Calculated properties

tetragonal Y2Sc2O [P4/mmm] by MACE-MPA-0 (machine-learned potential) → volume per atom 22 Å3/atom
rhombohedral YScAl2N4 [R3m] by DFT-r2SCAN → length of lattice vector a 3.109 Å, unit-cell edge length c 30.44 Å, density 4.769 g cm⁻³, average nearest-neighbor distance 2.170 Å, shortest bond length from Al to its first coordination sphere 2.107 Å, longest Al–neighbour distance in the first coordination sphere 2.137 Å
MgHfNiPd [Cmm2] by DFT-r2SCAN → density 9.341 g cm⁻³, average nearest-neighbor distance 2.706 Å, length of lattice vector a 4.504 Å, lattice constant b 13.55 Å, unit-cell edge length c 6.428 Å, avg. distance from Pd to its 14 NNs 2.958 Å
HfTi5W2Zn4 [I4/mmm] by DFT-PBEsol → formation enthalpy -0.2 eV per atom